{"compound": "zinc-blende GaN", "space_group": "F-43m, No. 216", "method": "DFT (PBE)", "energy relative to the wurtzite structure [meV/atom]": 5.34}
{"compound": "RbFeAs3O9", "space_group": "P-6c2, No. 188", "method": "PBE+U", "lattice constant a [Å]": 7.191, "lattice constant c [Å]": 10.43}